- Ag4I4PbS (P3m1): PBE0 V/N 33.7 Å³ per atom
- Zn2P2Se6 (P-31c): r2SCAN+rVV10 magnetization M 0.00 μB per atom
- hafnium molybdenum telluride (HfMoTe) (P4/nmm): r2SCAN+rVV10 V/N 21.8 Å³ per atom
- BaMg(CO3)2 (R-3m): G0W0 with spin-orbit coupling calculated electronic band gap 7.65 eV
- AsGeNa (P63mc): r2SCAN+rVV10 magnetization M 0.00 μB per atom
- YGaS2 (R-3m): r2SCAN+rVV10, averaged at 300 K average hole effective mass 0.28 m_0
- half-Heusler MnNiSb (F-43m): r2SCAN E_form -0.38 eV per atom
- FI2Rb (P4/mmm): HSE06 calculated electronic band gap 1.73 eV
- LiCu4Al (F-43m): PBEsol V/N 12.9 Å³ per atom
- sodium lithium aluminum fluoride (Na2LiAlF6) (P21/c): r2SCAN mass density 3.12 g/cm3, decomposition energy ΔEd (compound minus competing phases) 0 meV per atom, atomization energy per atom 4.70 eV per atom
- Na2ReNCl4 (Imm2): rev-vdW-DF2 V/N 24.2 Å³ per atom
- thorium palladium phosphide (Th2Pd2P) (I4/mmm): r2SCAN+rVV10 largest plasma energy ħω_p along any direction 4.14 eV, range of the plasma energy ħω_p over all directions (highest minus lowest) 2.84 eV